First-principles data

With rev-vdW-DF2, we obtain for gaseous Sr(C13H23)2(thf) (C13H23 has SMILES C=C(C=C([CH2-])C(C)(C)C)C(C)(C)C) (from the solid, SG P-1, 4 formula units in the primitive cell) a net dipole moment of 5.15 D, a mean r(Sr–O) of 2.570 Å and a mean r(Sr–C) of 2.870 Å.
With LDA on r2SCAN+rVV10 geometries, we obtain for a shorted capacitor of polar (Pca21) Hf0.5Zr0.5O2 (001) between N-ended TiN(111) electrodes (8 cation planes thick, ordered alloy, rock-salt TiN strained to fit the film, abrupt single-domain model, polarization counted from cubic fluorite, with 1/2 O added for each outermost cation at its top interface, polarized away from the top interface) (remark: not checked against measurements; an electrode reconstructed) a through-thickness electric field in the film (positive along P, negative against it) of 6.7 MV/cm.
Calculations on Ge-Si bond oxidation in an aqueous medium with H2O2 as the oxidizing agent (SiGe represented by a GeH2(SiH3)-SiH3 cluster) (reactants plus 6 explicit H2O, etchant conc. 1 M, multistep oxidative route) with ωB97M-V/C-PCM//B3LYP-D4 (remark: this method missed its lab check) yield a free energy of the pre-reaction complex with respect to the isolated reactants at 25 °C of 34.3 kJ/mol, a first transition-state free energy referenced to the reactants at infinite separation (silicon–oxygen bond formation, 25 °C) of 103.7 kJ/mol, a Gibbs energy at 25 °C of intermediate 1 (bond not yet cleaved) with respect to the infinitely separated reactants of 99.1 kJ/mol, a ΔG of TS2 vs. separated reactants (Ge–Si cleavage, 25 °C) of 137.8 kJ/mol, a G(INT2) − G(separated reactants) at 25 °C (bond cleaved, no new bond in its place) of 110.8 kJ/mol and a Gibbs energy of the third transition state relative to the separated reactants (Ge-O forms, O-O breaks and H transfer, 25 °C) of 133.7 kJ/mol.
Calculations on the hafnium-chlorine pair (HfZr–ClO) in monoclinic ZrO2 [P2_1/c, monoclinic] (charge 0, spin 1/2, on the O site with 3 Zr at a mean 2.09 Å, about C1 symmetry, nucleus: Zr with 7 O at 2.06 to 2.29 Å, 5.58 Å from the atom with the most spin) with DD-PBE0 on HSE06 geometries yield a site spin magnetisation (Voronoi-cell integration) of 0.004 electrons.
Calculations on gaseous SbCl2(NEt2) (name: dichloro(diethylamido)antimony) with G0W0@ωB97X-D3(BJ)//ωB97X-D3(BJ) (remark: not checked against measurements) yield a BE of occupied level 2 (levels counted from the highest, degeneracies grouped) of 10.1 eV, a BE of occupied level 3 (levels counted from the highest, degeneracies grouped) of 11.1 eV, a BE of occupied level 4 (levels counted from the highest, degeneracies grouped) of 11.5 eV, a BE of occupied level 5 (levels counted from the highest, degeneracies grouped) of 12.0 eV, a BE of occupied level 6 (levels counted from the highest, degeneracies grouped) of 12.6 eV and a BE of occupied level 7 (levels counted from the highest, degeneracies grouped) of 12.7 eV.
Calculations on the etch step COF2(g) → COF (on 1 Ge and 1 Si) + F (on 1 Si) (COF2 breaking its C-F bond) on bare Si0.5Ge0.5(100) with buckled dimers (p(2×2)) (1.22 nm² supercell) with r2SCAN+rVV10 (remark: not checked against measurements; one random arrangement of the alloy; the path starts from an adduct; the saddle covers only a later part of the step; the saddle covers only part of the step) yield an E_a (reverse) of 1.93 eV.
Calculations on SiCl2F2 on Si/Ti-terminated Ti5Si3(0001) with rev-vdW-DF2 (remark: this method missed its lab check; the program warned about an electronic state) yield an E_ads (negative if bound) of -2.17 eV and an energy of formation from HF(g), SiH4(g), HCl(g) and H2(g) of -6.31 eV.
Calculations on *MoCl5 + *SiH3 → *MoCl4 + *SiH3Cl on Si-terminated Mo5Si3(110) with harmonic transition-state theory on rev-vdW-DF2 (remark: this method missed its lab check on barriers; a much lower path may exist; only an estimate, as no saddle converged; further bonds break past the saddle) yield a lg(k_f/s⁻¹) at 200 °C, site-normalised, unit coverages of -11.5, a lg(k_f/s⁻¹) at 300 °C, site-normalised, unit coverages of -7.0 and a lg(k_f/s⁻¹) at 400 °C, site-normalised, unit coverages of -3.8.
Calculations on the Pt(111)/wz-Al0.67Sc0.33N(0001)/Pt(111) heterostructure under short-circuit conditions (8 cation planes thick, ordered alloy with zigzag chains of the rarer cation, fcc Pt strained to fit the film, abrupt single-domain model, with Ru in place of the metal of the electrode's first plane at its top interface, at the top electrode) with LDA on r2SCAN+rVV10 geometries (remark: the same calculation in r2SCAN+rVV10 missed its lab check; an electrode reconstructed; includes any change in the interface's bonding) yield an electron barrier change ΔΦ_n upon polarization switching (away from the electrode minus toward it) of -0.19 eV.
With HSE06 on r2SCAN+rVV10 geometries, we obtain for lanthanum and phosphorus co-doped Hf0.5Zr0.5O2, antipolar orthorhombic phase (Pbca), at 6.25% and 6.25% of cation sites, respectively (fully relaxed Hf14Zr14La2P2O64 supercell, one special quasi-random structure) (remark: not checked against measurements; the polar phase is strongly distorted; a more distorted form of the stress-free polar phase is lower) an E − E_Pca2_1 of -15.3 meV per formula unit.
Calculations on Zn on Si's site in 3C-SiC [F-43m] (3C polytype, charge -1, spin 1/2, about C3v symmetry, nucleus: Si with 4 C at 1.84 to 1.90 Å, 4.93 Å from the atom with the most spin, mean of 3 alike) with PBEsol on HSE06 geometries (remark: the isotropic part lacks core polarization) yield an isotropic hyperfine constant a(²⁹Si) of -3.54 MHz and a ²⁹Si anisotropic HFCC A_aniso (A∥ = A_iso + 2A_aniso) of -1.63 MHz.
Calculations on the conversion of [Hf(OH)4(H2O)2] to [Hf(C5H9NO2)(OH)4(H2O)] in water with uptake of C5H9NO2 and release of H2O (ligand, in any protonation state: L-prolinate) with PBE0-D3(BJ)/SMD//B3LYP-D4 with no outer waters (remark: not checked against measurements, and ωB97M-V/SMD's mean absolute error on binding constants is 9.3 log units) yield a log K_eq at 25 °C of 3.1.
With LDA, we obtain for zinc blende GaN with Sr on 16.7% of the cation sites and Ge on 16.7% of the cation sites (stress-free, one quasi-random Ga32Sr8Ge8N48 cell) (remark: not checked against measurements) a lattice parameter a of 4.610 Å.
Calculations on the Si–H cleavage reaction of Si(OH)3-H with NH2O⁻ in water (3 extra explicit H2O, [etchant] = 1 M, associative pathway) with ωB97M-V/SMD//B3LYP-D4 (remark: this method missed its lab check) yield an electronic energy of the post-reactive complex measured from the reactants at infinite separation of -134.1 kJ/mol.
With r2SCAN on HSE06 geometries, we obtain for the calcium-carbon pair (CaAl–CAl) in α-Al2O3 [R-3c, rhombohedral] (charge +1, spin 1/2, about C1 symmetry, nucleus: Al with 6 O at 1.80 to 2.00 Å, 1.8 Å from the atom with the most spin) (remark: a lower, rearranged state exists; the isotropic part lacks core polarization) a ²⁷Al isotropic hyperfine coupling constant of -19.2 MHz and a b(²⁷Al) = (A_∥ − A_iso)/2 of 1.20 MHz.
Calculations on the reaction Al* + TMEDA(g) → Al(TMEDA)* (TMEDA = tetramethylethylenediamine) at a top Al atom (originally bonded to 5 F) on a-AlF3 (surface unit cell of 1.39 nm²) with RPBE//r2SCAN+rVV10 (remark: not checked against measurements; a state may be metastable; one site of one small amorphous model) yield a reaction energy ΔE for taking up the ligand of -0.48 eV.
Calculations on AlEt3 adsorbed on GaN(0001), with NH2 on three in four of the top Ga atoms and NH3 on the rest (coverage 0.95 per nm², intact) with r2SCAN+rVV10 (remark: not checked against measurements; the slab has an unscreened polarization field; counts from the monomer, though the vapour can be largely dimers) yield an adsorption energy E_ads (negative = exothermic) of -1.21 eV.
Calculations on a C atom (bonded to 3 H and C; one of 3 alike) of intact adsorbed (3-aminopropyl)triethoxysilane on Ru(0001)-(1×1)-H with H in all fcc hollows (adsorbed at an areal density of 0.63/nm²) with r2SCAN ΔSCF on r2SCAN+rVV10 geometries (remark: not checked against measurements; at best metastable, as a reacted form is lower) yield a core-level C 1s binding-energy shift (relative to C bonded to 3 H and C in gaseous APTES, after adding the adsorbate-free surface's work function) of -0.48 eV, an initial-state part of the C 1s shift (relative to C bonded to 3 H and C in gaseous APTES, after adding the adsorbate-free surface's work function) of 0.91 eV and a final-state (screening) part of the C 1s shift (relative to C bonded to 3 H and C in gaseous APTES, after adding the adsorbate-free surface's work function) of -1.39 eV.
Calculations on trisilylamine adsorbed on Si(110), with one H on each top Si atom (molecular adsorption, coverage 0.80 nm⁻²) with r2SCAN+rVV10 (remark: not checked against measurements) yield an adsorption energy E_ads (negative = exothermic) of -0.36 eV.
With r2SCAN-D4/SMD//B3LYP-D4, we obtain for the cleavage of the Si–O bond in SiH(CH3)2-OSiH3 (a model cluster for a silylated oxide or low-k dielectric) by aqueous HF2⁻ (3 extra explicit H2O, [etchant] = 1 M, associative pathway) (remark: this method missed its lab check; the change with temperature is unreliable) a log10(k_Eyring/s⁻¹) per bond at 80 °C with 1 mol/L etchant of -0.4.
With HSE06 on r2SCAN geometries, we obtain for an O atom (bonded to 3 Ga at 1.84 to 2.01 Å) in amorphous Ga2O3 (defect-free, quenched sample 6) (remark: such values missed their lab check; a learned potential made the glass) a nuclear quadrupole coupling constant C_Q of ¹⁷O of 6.31 MHz.
With PBEsol at r2SCAN's lattice, we obtain for the hydrogen-zinc pair (H_i–Zn_Ga) in CuAu-I ordered InGaAs2 (alternating In and Ga (001) layers (actual alloy largely disordered), q = 0, point group Cs) a H–As bond length at the defect (64-site supercell, single k-point) of 1.551 Å.
Calculations on nitrogen transfer to the surface (HCN* → CH* + N*) on Si-terminated TaSi2(10-12) with an initial Si adatom density of 7.9 nm⁻² (1.53 nm² surface supercell) with r2SCAN+rVV10//rev-vdW-DF2 (remark: the same calculation in rev-vdW-DF2 missed its lab check on clean surfaces' barriers; the surface itself rearranges) yield a reverse activation energy relative to the separately adsorbed products of 2.11 eV.
Calculations on amorphous InGaZnO4 generated with a cooling rate of 3 K/ps (free of defects) with LAK on r2SCAN geometries (remark: such values missed their lab check, which had only other elements; a learned potential made the glass) yield a per-sample mean magnitude of the ¹¹⁵In nuclear quadrupole coupling constant C_Q, averaged across 8 quenched samples of 204 MHz, a smallest site-averaged ¹¹⁵In C_Q magnitude among 8 quenched models of 179 MHz, an average absolute indium-115 quadrupole coupling constant C_Q (largest of 8 quenched samples) of 225 MHz and a 1σ scatter of the mean quadrupole coupling constant magnitude C_Q of ¹¹⁵In over 8 quenched samples of 14 MHz.